Calculated properties

- Al2PAs (R3m), P(i)^0, under +1.2% of biaxial strain in the (0001) plane ({111} on the underlying cubic axes), 28-atom cell: PBE theoretical width of the largest electronic gap close to E_F 0.659 eV, theoretical energy separation between the highest filled and lowest empty states 0.000 eV
- In5PAs4 (I-4m2), (100) surface, 6.5 Å film: r2SCAN E_vac − E_CBM 4.39 eV
- TaWMoN3 (P3m1), neutral Mo-on-W antisite, 24-atom cell, from the pure elements: PET-OMAD-S (machine-learned potential) ΔE_f -0.41 eV
- LaAgZnAs2 (11-20) (P3m1), 6.4 Å film: HSE06@PBE theoretical E_g (direct) 1.068 eV
- Ge8S4TeSe3 (Cm): revPBE orientationally averaged effective hole mass (harmonic average) 0.305 m₀
- Cs2CdSe2O6 (R-3m), Al(Cd), 1 in 4: PW91 (remark: doubtful: it includes the strain energy of another functional's geometry) energy of substitution -1.34 eV
- CaAlAs (11-20) (P3m1), 5.9 Å film: LDA E_vac − E_CBM 3.54 eV
- MnFeCoPd3Ni6 (Pm): PET-OMat-S (machine-learned potential) compression modulus 165 GPa